Simulation summary

Formula	Space group	Theory	V_RPA [A^3/atom]
lanthanum oxide hydroxide (LaO(OH))	P2_1/m, No. 11	the RPA on the volume (on r2SCAN's orbitals)	13.33